crystal  space group  theory  remark  result
Ag2Ga2STe3  C2  WC  -  direction-averaged hole mass m_h (harmonic mean) 0.154 m_e
orthorhombic Rb2CuAuO4  Amm2  r²SCAN  doubtful  direction-averaged hole mass m_h (harmonic mean) 2.188 m_e
CdHgZnTe3  P3m1  TASK  -  direction-averaged hole mass m_h (harmonic mean) 0.179 m_e
monoclinic Na2CdThTe4  P2/m  MS0  doubtful  direction-averaged hole mass m_h (harmonic mean) 0.663 m_e
orthorhombic SrCa3Te2S2  Cmmm  r2SCAN+D3(BJ)-ATM  -  direction-averaged hole mass m_h (harmonic mean) 0.406 m_e; largest normal-mode wavenumber at the simulation cell's Brillouin-zone center 268.3 cm^-1; mixing energy relative to SrCa3S4 and SrCa3Te4 in the Cmmm structure 101.8 meV per atom
tetragonal ZnInGaTe4  I-4  GGA-PBEsol  -  direction-averaged hole mass m_h (harmonic mean) 0.166 m_e; polycrystalline shear modulus in the Voigt-Reuss-Hill approximation 18.94 GPa; Hill-averaged Young's modulus 47.62 GPa; C11 49.04 GPa; C12 26.32 GPa
BaMgNa2V2O8  P-3  r2SCAN+D3(BJ)-ATM  doubtful  direction-averaged hole mass m_h (harmonic mean) 6.060 m_e
cubic Sr2BiTaO6  Fm-3m  PBEsol+U  -  direction-averaged hole mass m_h (harmonic mean) 0.344 m_e